Simulation summary

DFT (PBEsol) run on wurtzite SiGe in P63mc, (10-10) surface, 6.8 Å film, hydrogen-capped finished: film thickness t between the outermost non-hydrogen atom centers = 4.446 Å, minimum interatomic distance excluding H atoms = 2.390 Å
DFT (PBEsol) run on Si in C2/m, (110)-oriented surface, H-terminated 10.2 Å slab finished: film thickness t between the outermost non-hydrogen atom centers = 9.554 Å, minimum interatomic distance excluding H atoms = 2.318 Å